First-principles data

Crystal, Symmetry, Case, Functional, Result
ZnBeSc2, No. 225, -, r2SCAN with the coupling to phonons, r2SCAN Sommerfeld coefficient 9.06 mJ/(mol K²)
Al4Ru2Th3, No. 174, -, r2SCAN meta-GGA, heat of formation -0.60 eV atom⁻¹
RbBeF3, Cmc21, -, r2SCAN meta-GGA, magnetic moment 0.00 Bohr magnetons per atom
RbNaTe, P63/mmc, -, the Wannier-Mott model (on r2SCAN's masses and permittivity), Wannier-Mott exciton radius 14.7 angstrom; exciton binding energy Eb (Wannier–Mott model) 0.116 eV
PtMgSi, No. 62, -, r2SCAN meta-GGA, solar absorption efficiency of a flat surface 42 %; plasmonic quality factor −ε1/ε2 at 532 nm 0.34; 532 nm reflectivity 53 %; luminous transmittance in daylight (10 nm film) 33 %; ΔR between polarizations at 532 nm 9 points
GaGeVO6, No. 5, -, r2SCAN meta-GGA, optical dielectric constant calculated with r2SCAN 2.79
Nb2Ti, No. 12, -, r2SCAN meta-GGA, magnetic moment 0.00 Bohr magnetons per atom
BeZnS2, No. 122, -, HSE06 hybrid DFT, calculated electronic band gap 4.15 eV
TiBH, No. 166, -, r2SCAN meta-GGA, mean atomic volume 7.8 Å³/atom
ThCoSi, I41md, -, r2SCAN meta-GGA, largest atomic magnetic moment 0.77 μB; saturation magnetization 0.15 T; absolute DOS spin polarization at EF 1 %; energetic preference for ferromagnetism over the lowest-lying alternative ordering 10 meV per magnetic atom
Zn2RhLu, No. 225, -, r2SCAN+rVV10, ρ 10.68 g/cm3; energy above the lowest-energy combination of other phases 200 meV atom⁻¹; cohesive energy Ec 3.91 eV atom⁻¹; DOS at EF 0.70 per eV per atom
Co2LaB2, No. 139, -, r2SCAN meta-GGA, "highest Γ-point phonon frequency without LO–TO splitting 608 cm-1; lowest optic-mode frequency ω_opt,min 121 cm-1; vibrational frequency of lanthanum moving in phase with its own copies 98 cm-1"
KBi3O6, R3, -, r2SCAN meta-GGA, high-frequency dielectric constant 6.07; minimum optical phonon frequency at q = 0 71 cm-1; highest zone-centre vibrational frequency including the LO shift 613 cm-1; mean wavenumber of the polar vibrational modes 114 cm-1
Zn2Ir, No. 123, -, r2SCAN meta-GGA, magnetic moment 0.00 Bohr magnetons per atom
AlMg4NaP4, No. 12, no spin, r2SCAN meta-GGA, mean atomic volume 19.9 Å³/atom
NiBa2H6, No. 12, -, r2SCAN meta-GGA, magnetic moment 0.00 Bohr magnetons per atom
CdSc2Se4, Fd-3m, -, DD-r2SCANH with spin-orbit coupling, calculated electronic band gap 1.47 eV
Tl3SbS4, No. 217, -, r2SCAN meta-GGA, high-frequency dielectric constant 6.83
SnTl2SeS, No. 160, -, r2SCAN+rVV10, heat of formation -0.42 eV atom⁻¹
Pd2CuSn, I4/mmm, -, r2SCAN meta-GGA, mean atomic volume 15.4 Å³/atom
CuZrSi, No. 194, "wavelength: 633, thickness: 10", DFT (PBEsol), lowest plasma energy ħω_p over all polarisations 3.72 eV; median-to-maximum ratio of the plasma frequencies along the three principal axes 0.71; 633 nm reflectivity 51 %; plasmonic quality factor −ε1/ε2 at 633 nm 0.00; color coordinate L* 74; red–green coordinate a* 3
Rh2ZnO4, No. 227, -, r2SCAN meta-GGA, magnetic moment 0.00 Bohr magnetons per atom
Ba2AsI, No. 166, -, r2SCAN+rVV10, me* 0.44 m_e
Al9Au, No. 63, -, r2SCAN meta-GGA, heat of formation -0.10 eV atom⁻¹